First-principles data

Within HSE06 ΔSCF on r2SCAN+rVV10 geometries, a Hf atom (in C4H12HfN2; bonded to 2 N, and to 4 O of the surface) of the adsorbed product of the step O-H* + O-Hf(NMe2)3* → (O)2Hf(NMe2)2* + HNMe2 (earlier: Hf(NMe2)4 binds at O-H and loses NMe2 as HNMe2) on hydroxylated (-111) surface of monoclinic HfO2 with 2.3 terminal and 2.3 bridging OH groups per nm² (coverage = 0.76/nm2) (remark: its lab check passed, but had no case like this; the product may have lower forms; less sure for a transition metal in a compound) is found to have a core-level Hf 4f7/2 binding-energy shift (relative to the substrate's own line) of -1.00 eV.